First-principles data

compound  symmetry  system  method  average DOS within approximately ±0.4 eV of the Fermi level [states/eV per atom]
W2TaSi6  C2/m  neutral missing tungsten atom (v_W), 27-atom cell  PBEsol  0.259